## m-ZrO2(-111) hydroxylated with 4.5 bridging OH nm⁻², reaction MoOCl4 → MoOCl3* + Cl*, supercell area of 1.33 nm²
rev-vdW-DF2//r2SCAN+rVV10 results
remark: not checked against measurements; other bonds change too
reaction energy (from the separated reactants to the adsorbed products): -2.09 eV